Calculated properties

* Zr3Ga4 (Immm): PBEsol atomic volume 18.2 Å³/atom